Simulation summary

* O6Sb2V (P-31m, no. 162), start: HSE06: spin-polarised G₀W₀@HSE06 margin from the conduction edge up to the lowest empty d level by G0W0 from HSE06 3.85 eV
* Cu3LiMnO6Te (C2, no. 5), start: HSE06: spin-polarised G₀W₀@HSE06 margin from the conduction edge up to the lowest empty d level by G0W0 from HSE06 3.28 eV
* AgCF2O2 (P21/c, no. 14), start: HSE06: spin-polarised G₀W₀@HSE06 margin from the conduction edge up to the lowest empty d level by G0W0 from HSE06 0.00 eV
* As2Cu2MnO8Zn (P1, no. 1): spin-polarised G₀W₀@HSE06 margin from the conduction edge up to the lowest empty d level by G0W0 from HSE06 3.67 eV